At the GGA-PBEsol level, Sc-doped wurtzite GaN with Sc on 41.7% of cation sites ((0001) thin film under -2% biaxial strain, one quasirandom Ga28Sc20N48 supercell) (remark: not checked against measurements) shows a static relative permittivity εr normal to c at constant strain of 11.20 and a static dielectric constant along c at fixed strain of 13.19. According to LDA, wurtzite AlN with Ca on 8.33% of the cation sites and Si on 8.33% of the cation sites (stress-free, one quasi-random Al40Ca4Si4N48 cell) has a static relative permittivity εr normal to c at constant strain of 8.71 and a static dielectric constant along c at fixed strain of 10.41. According to GGA-PBEsol, beryllium- and germanium-codoped wurtzite AlN, with 25% and 25% of cation sites occupied, respectively (fully relaxed, single Al24Be12Ge12N48 SQS) has a static relative permittivity εr normal to c at constant strain of 9.63 and a static dielectric constant along c at fixed strain of 10.91. At the r²SCAN level, magnesium- and zirconium-codoped wurtzite AlN, with 16.7% and 16.7% of cation sites occupied, respectively ((0001) thin film under +1% biaxial strain, one quasirandom Al32Mg8Zr8N48 supercell) (remark: not checked against measurements) shows a static relative permittivity εr normal to c at constant strain of 9.60 and a static dielectric constant along c at fixed strain of 13.42. According to GGA-PBEsol, indium- and yttrium-codoped wurtzite AlN, with 12.5% and 12.5% of cation sites occupied, respectively (fully relaxed, single Al36In6Y6N48 SQS) has a static relative permittivity εr normal to c at constant strain of 9.84 and a static dielectric constant along c at fixed strain of 12.10. At the GGA-PBEsol level, magnesium- and silicon-codoped wurtzite GaN, with 16.7% and 16.7% of cation sites occupied, respectively ((0001) thin film under -2% biaxial strain, one quasirandom Ga32Mg8Si8N48 supercell) (remark: not checked against measurements) shows a static relative permittivity εr normal to c at constant strain of 9.52 and a static dielectric constant along c at fixed strain of 10.89. At the GGA-PBEsol level, Sc-doped wurtzite AlN with Sc on 16.7% of cation sites, confined to alternate (0001) planes (fully relaxed Al40Sc8N48 supercell) shows a static relative permittivity εr normal to c at constant strain of 9.22 and a static dielectric constant along c at fixed strain of 11.23. According to r²SCAN+rVV10, wurtzite AlN with Mg on 25% of the cation sites and Hf on 25% of the cation sites, with the dopants confined to every second basal plane (stress-free, Al24Mg12Hf12N48 cell) has a static relative permittivity εr normal to c at constant strain of 9.69 and a static dielectric constant along c at fixed strain of 11.69. According to r²SCAN+rVV10, wurtzite Al0.67Sc0.33N with Zn on 4.17% of the cation sites and Si on 4.17% of the cation sites (stress-free, one quasi-random Al28Sc16Si2Zn2N48 cell) has a static relative permittivity εr normal to c at constant strain of 9.61 and a static dielectric constant along c at fixed strain of 13.22. According to GGA-PBEsol, Lu-doped wurtzite AlN with Lu on 33.3% of cation sites ((0001) thin film under -1% biaxial strain, one quasirandom Al32Lu16N48 supercell) (remark: not checked against measurements) has a static relative permittivity εr normal to c at constant strain of 9.72 and a static dielectric constant along c at fixed strain of 12.27. According to LDA, B-doped wurtzite GaN with B on 20.8% of cation sites (fully relaxed, single Ga38B10N48 SQS) (remark: not checked against measurements) has a static relative permittivity εr normal to c at constant strain of 9.92 and a static dielectric constant along c at fixed strain of 13.30. According to LDA, magnesium- and tin-codoped wurtzite GaN, with 4.17% and 4.17% of cation sites occupied, respectively (fully relaxed, single Ga44Mg2Sn2N48 SQS) (remark: not checked against measurements) has a static relative permittivity εr normal to c at constant strain of 9.88 and a static dielectric constant along c at fixed strain of 10.94. At the r²SCAN level, wurtzite Al0.75Sc0.25N with P on 8.33% of the anion sites (stress-free, one quasi-random Al36Sc12P4N44 cell) shows a static relative permittivity εr normal to c at constant strain of 10.08 and a static dielectric constant along c at fixed strain of 14.11. At the r²SCAN level, w-AlN with 6.25% Si and 2.08% compensating vacancies on the cation sublattice (fully relaxed, single Al44Si3N48 SQS) shows a static relative permittivity εr normal to c at constant strain of 7.94 and a static dielectric constant along c at fixed strain of 9.33. At the r²SCAN level, zinc- and tantalum-codoped wurtzite AlN, with 25% and 12.5% of cation sites occupied, respectively (fully relaxed, single Al30Zn12Ta6N48 SQS) shows a static relative permittivity εr normal to c at constant strain of 9.66 and a static dielectric constant along c at fixed strain of 12.16. At the r²SCAN level, w-Zn0.67Mg0.33O with 4.17% Al and 2.08% compensating vacancies on the cation sublattice (fully relaxed, single Zn29Mg16Al2O48 SQS) (remark: not checked against measurements) shows a static relative permittivity εr normal to c at constant strain of 7.30 and a static dielectric constant along c at fixed strain of 8.52. At the r²SCAN level, calcium- and zirconium-codoped wurtzite GaN, with 8.33% and 8.33% of cation sites occupied, respectively ((0001) thin film under +2% biaxial strain, one quasirandom Ga40Ca4Zr4N48 supercell) (remark: not checked against measurements) shows a static relative permittivity εr normal to c at constant strain of 11.33 and a static dielectric constant along c at fixed strain of 13.28. According to r²SCAN, magnesium- and hafnium-codoped wurtzite AlN, with 16.7% and 16.7% of cation sites occupied, respectively ((0001) thin film under -3% biaxial strain, one quasirandom Al32Mg8Hf8N48 supercell) (remark: not checked against measurements) has a static relative permittivity εr normal to c at constant strain of 8.70 and a static dielectric constant along c at fixed strain of 10.60. According to GGA-PBEsol, zinc- and silicon-codoped wurtzite GaN, with 16.7% and 16.7% of cation sites occupied, respectively (fully relaxed, single Ga32Zn8Si8N48 SQS) (remark: not checked against measurements) has a static relative permittivity εr normal to c at constant strain of 10.56 and a static dielectric constant along c at fixed strain of 11.59. According to GGA-PBEsol, beryllium- and hafnium-codoped wurtzite GaN, with 25% and 25% of cation sites occupied, respectively (fully relaxed, single Ga24Be12Hf12N48 SQS) (remark: not checked against measurements) has a static relative permittivity εr normal to c at constant strain of 12.35 and a static dielectric constant along c at fixed strain of 19.79. According to r²SCAN, boron- and lutetium-codoped wurtzite AlN, with 8.33% and 8.33% of cation sites occupied, respectively (fully relaxed, single Al40B4Lu4N48 SQS) has a static relative permittivity εr normal to c at constant strain of 9.08 and a static dielectric constant along c at fixed strain of 10.59. According to GGA-PBEsol, B-doped wurtzite GaN with B on 16.7% of cation sites (fully relaxed, single Ga40B8N48 SQS) (remark: not checked against measurements) has a static relative permittivity εr normal to c at constant strain of 10.34 and a static dielectric constant along c at fixed strain of 12.87. According to r²SCAN+rVV10, Lu-doped wurtzite Al0.75Sc0.25N with Lu on 12.5% of cation sites (fully relaxed, single Al30Sc12Lu6N48 SQS) has a static relative permittivity εr normal to c at constant strain of 9.58 and a static dielectric constant along c at fixed strain of 13.78. According to LDA, Mg-doped wurtzite ZnO with Mg on 50% of cation sites ((0001) thin film under -2% biaxial strain, one quasirandom Zn24Mg24O48 supercell) (remark: not checked against measurements) has a static relative permittivity εr normal to c at constant strain of 6.77 and a static dielectric constant along c at fixed strain of 7.46. At the r²SCAN level, wurtzite AlN with Gd on 33.3% of the cation sites ((0001) film at -2% biaxial strain, one quasi-random Al32Gd16N48 cell) (remark: not checked against measurements) shows a static relative permittivity εr normal to c at constant strain of 10.87 and a static dielectric constant along c at fixed strain of 12.82. According to LDA, magnesium- and hafnium-codoped wurtzite GaN, with 12.5% and 12.5% of cation sites occupied, respectively (fully relaxed, single Ga36Mg6Hf6N48 SQS) (remark: not checked against measurements) has a static relative permittivity εr normal to c at constant strain of 10.28 and a static dielectric constant along c at fixed strain of 12.62. According to LDA, w-Zn0.67Mg0.33O with 2.08% Ge and 2.08% compensating vacancies on the cation sublattice (fully relaxed, single Zn30Mg16GeO48 SQS) (remark: not checked against measurements) has a static relative permittivity εr normal to c at constant strain of 7.77 and a static dielectric constant along c at fixed strain of 8.79. At the GGA-PBEsol level, La-doped wurtzite AlN with La on 33.3% of cation sites ((0001) thin film under -2% biaxial strain, one quasirandom Al32La16N48 supercell) (remark: not checked against measurements) shows a static relative permittivity εr normal to c at constant strain of 16.66 and a static dielectric constant along c at fixed strain of 18.51. According to LDA, P-doped wurtzite AlN (2.08% anion substitution) (fully relaxed Al48PN47 supercell) has a static relative permittivity εr normal to c at constant strain of 8.25 and a static dielectric constant along c at fixed strain of 9.85. According to r²SCAN, wurtzite AlN with In on 8.33% of the cation sites ((0001) film at -1% biaxial strain, one quasi-random Al44In4N48 cell) (remark: not checked against measurements) has a static relative permittivity εr normal to c at constant strain of 7.93 and a static dielectric constant along c at fixed strain of 9.32. At the r²SCAN+rVV10 level, wurtzite-phase Al0.75Sc0.25N in which 4.17% vacancies on the cation sublattice are compensated by 4.17% vacancies on the nitrogen sublattice (fully relaxed, single Al34Sc12N46 SQS) shows a static relative permittivity εr normal to c at constant strain of 9.11 and a static dielectric constant along c at fixed strain of 14.88. At the r²SCAN level, lithium- and phosphorus-codoped wurtzite AlN, with 12.5% and 12.5% of cation sites occupied, respectively (fully relaxed, single Al36Li6P6N48 SQS) shows a static relative permittivity εr normal to c at constant strain of 9.39 and a static dielectric constant along c at fixed strain of 11.08.